r²SCAN+rVV10 run on initially bare Mo(211), after adsorbing 12.4 N per nm², 0.97 nm² cell (remark: a rebuilt layer, which a real surface needn't reach; from a provisional projection; r2SCAN+rVV10's magnetism here may be an artefact) finished: mean ICOHP of the intact back bonds to Mo before the modification (surface Mo bonded to 3 N of the added atoms) = -2.36 eV, mean ICOHP of the intact back bonds to Mo after the modification (surface Mo bonded to 3 N of the added atoms) = -1.15 eV